crystal & space group & system & method & remark & result & observed \\
\hline
orthorhombic WTiMo2Se8 & #25 & - & rev-vdW-DF2 & - & volume 20.7 Å³ per atom & - \\
wurtzite MgTe & P63mc & +2% uniaxial strain along [1-100] & PBEsol & - & cell parameter a 4.621 Å; lattice parameter c 7.373 Å; density 3.755 g/cm³; ⟨d_NN⟩ 2.792 Å; min. Mg–1NN distance 2.792 Å; distance from magnesium to the furthest atom in its first coordination sphere 2.802 Å & unstrained MgTe (wurtzite, P63mc): a = 4.54, c = 7.39 Å (298 K), density 3.85 g/cm³ \\
TaMoSeTe3 & - & two-dimensional crystal, uniaxial ΔL/L_0 = +2% along the in-plane direction orthogonal to a shortest lattice vector & PBEsol & doubtful & work function 4.88 eV & - \\
trigonal ZrS2 (zirconium disulfide) & #164 & - & LDA & - & directional harmonic mean hole mass ⟨1/m_h*⟩⁻¹ 0.583 m0 & - \\
Y2ScAlN4 & Pmm2 & - & PBE & - & cell parameter a 3.678 Å; b lattice parameter 4.754 Å; lattice parameter c 6.651 Å; density 4.366 g/cm³; ⟨d_NN⟩ 2.103 Å & - \\
tetragonal Y2PdO4 & #139 & - & MACE-MPA-0 (machine-learned potential) & without LO-TO splitting & highest phonon wavenumber at q = 0 (without LO–TO splitting) 653 cm-1 & - \\
rhombohedral MgZnGe2O6 & #146 & same cell size and shape as MgZnSn2O6 & LDA & - & calculated band-gap energy 1.68 eV & - \\
orthorhombic ZrV4N5 & #71 & same cell size and shape as ZrTi4N5 & r2SCAN & - & ⟨d_NN⟩ 2.075 Å; ⟨d_NN⟩ (V site, 6-fold coordination) 2.150 Å & - \\